a (110)-oriented IrRuBiBa3O9 surface (Cc) (terminated by BaBi0.5 (out of Ba2Bi2) over O and 2 O, from the bulk band edges) was studied in r²SCAN, where its ionization potential equals 3.13 eV.
The (11-24) surface of Na2GeTeO6 (P-31c) (ending in NaO over GeTeO4, from the bulk band edges) was studied in HSE, where its ionization potential equals 7.33 eV.